BaAu3In4 [P4/mmm, no. 123] by r2SCAN meta-GGA → reflectance trough wavelength 720 nm, minimum reflectance of the dip 64 %